Simulation summary

MgSnTe2 in R-3m by PET-OMAD-S (machine-learned potential) (remark: without LO-TO splitting) -> highest zone-center phonon frequency 242 cm⁻¹
Mg4HgS2Se3 in R3m by DFT (r2SCAN) (remark: without LO-TO splitting) -> highest zone-center phonon frequency 387 cm⁻¹
Li2AlBSe4 in I-4 by AM05 -> mean electron effective mass 0.42 electron masses
CsCaP in P4/nmm, (001) plane strained biaxially by +1% by DFT (PBEsol) -> static dielectric constant 13.3
Sr2ZnO3 in Immm by MGGAC (remark: doubtful) -> hole mass (harmonic mean over directions) 1.075 m_e
In2ScAlO6 in R-3 by PET-OMat-S (machine-learned potential) -> bulk modulus 144 GPa
AlB2N3 in P6_3mc, (0001) plane strained biaxially by -0.5% by PET-OMat-S (machine-learned potential) -> mean lattice thermal conductivity at 300 K 91.39 W/(m K), lattice thermal conductivity across the c axis at 300 K 102.7 W/(m K), lattice thermal conductivity along the c axis at 300 K 68.73 W/(m K), mean lattice thermal conductivity at 300 K with a single isotope of each element 96.54 W/(m K)
Hf3ScN in Cmcm by r2SCAN+SOC -> density of states within about 0.4 eV of the Fermi level 0.625 states/eV per atom
Ca3SeC3 in P-6m2 by B3LYP -> calculated smallest direct gap 3.241 eV, shear modulus (Hill average) 29.10 GPa, Young's modulus (Hill average) 75.07 GPa, elastic constant C11 105.2 GPa, elastic constant C12 62.80 GPa, elastic constant C13 16.72 GPa
YRhPt in Imma by HSE12s -> density of states within about 0.2 eV of the Fermi level 0.716 states/eV per atom
In7PAs6 in R3m by DFT (PBEsol) -> elastic constant C44 23.69 GPa, Poisson's ratio (Hill average) 0.296, Vickers hardness (empirical estimate) 4.064 GPa, longitudinal speed of sound in a polycrystal 4.115 km/s, transverse speed of sound in a polycrystal 2.216 km/s, elastic Debye temperature 243.2 K
Ni5Si in C2/m by DFT (r2SCAN) -> density of states within about 0.4 eV of the Fermi level 0.901 states/eV per atom, spin polarisation near the Fermi level -46.84 %, largest spin moment on one atom 0.466 μB
SnBiF5 in C2/c by WC -> hole mass (harmonic mean over directions) 0.652 m_e
Ta2NbWAg2 in Cmmm by DFT (r2SCAN) -> formation energy 0.32 eV per atom
Ag2Ga2SeSTe2 in P1 by hybrid DFT (HSE06) (remark: without LO-TO splitting) -> highest zone-center phonon frequency 325 cm⁻¹
TiAuIn in F-43m by GW (G₀W₀@HSE06) -> calculated smallest direct gap 1.289 eV